First-principles data

BLYP gives the (11-20) surface of PbSnTe2 (R-3m) (9.2 Å film) an electron affinity of 3.6 eV.
r2SCAN+D3(BJ) predicts that a nanosheet of NiGa2S4 (P-3m1) (number of layers: 1) (remark: not the ground state) has an electron affinity of 3.7 eV.
PBE gives the (11-20) facet of ordered Ga0.5Al0.5N (P3m1) (6.3 Å thin film) an electron affinity of 3.7 eV.
PBE gives the (11-20) surface of InGaAl2N4 (P3m1) (4.9 Å film) an electron affinity of 4.3 eV.
revPBE+D3(BJ) predicts that a substitutional As impurity in a sheet of C (1 in every 32 substituted) (remark: doubtful) has an electron affinity of 4.1 eV.
LDA predicts that the (010) facet of GeSiN2O (Cc) (5.6 Å thin film) has an electron affinity of 4.5 eV.
PBE predicts that the (100) surface of In3Ga2P5 (I-4m2) (6.1 Å film) has an electron affinity of 4.7 eV.
WC predicts that the (010) facet of MgCdZn2Te4 (Cm) (6.7 Å thin film) has an electron affinity of 3.6 eV.
LDA predicts that the (100) facet of Cu2GaBSe4 (I-4) (10.8 Å thin film) has an electron affinity of 5.3 eV.
WC predicts that a nanosheet of SnBiSbTe4 (R3m) (2 layers thick) (remark: doubtful) has an electron affinity of 4.4 eV.
HSE06 gives the (001) facet of monoclinic Ga2O3 (22.3 Å thin film) an electron affinity of 4.8 eV. Measurements on Ga2O3 (C2/m) find an electron affinity of 4 eV (approximate).
LDA predicts that a (010) film of SrCaH4 (about 14 Å thick (on the ordered crystal's own axes), with F for the outermost H) has an electron affinity of 1.3 eV.